Q: What does PBEsol give for C substituting for P in Al2NP (R3m) (1 in 7)?
A: The a-axis lattice constant is 3.389 angstrom, the c is 17.24 angstrom, the average distance from the impurity site to the 4 nearest atoms is 1.943 angstrom and the change in cell volume per atom is -4.551 %.

Task: estimate the PBEsol result for CuCr2Se4 (I4_1/amd).
Answer: a-axis lattice constant 7.230 angstrom and c 10.22 angstrom

Q: What does PBEsol give for TiVMo6N8 (P-3m1)?
A: The formation enthalpy is -0.86 eV per atom.

Q: What does optB88-vdW give for the PbMgSSe(11-20) surface (R3m) (8.0 Å film)?
A: The conduction band minimum below the vacuum level is 3.52 eV.